Simulation summary

RPBE run on akimotoite (magnesium metasilicate) (R-3) (remark: doubtful: it includes the strain energy of another functional's geometry) finished: formation energy from the elements = -2.5 eV per atom [lab value: formation enthalpy -1509 kJ/mol (akimotoite, 298 K)]
PBE+rVV10L run on PdNiGeSi (Pmn21), (010) surface, 16.6 Å film finished: work function Φ = 4.8 eV